Calculated properties

The Al(Cd) defect in a sheet of CdI2 (under +2.25% of biaxial strain in its plane, 14.3% Al) was studied in PBE, where its largest spin moment on one atom equals 0.243 μB.
Within PBE, a sheet of Li2ReCl6 is found to have a largest spin moment on one atom of 2.216 μB.